ordered Ba0.5Sr0.5Ga in Amm2, orthorhombic
functional: r2SCAN meta-GGA
magnetization M: 0.10 μB/atom

Rb2PuAs2O6 in C2/m, monoclinic
functional: r2SCAN meta-GGA
magnetization M: 0.36 μB/atom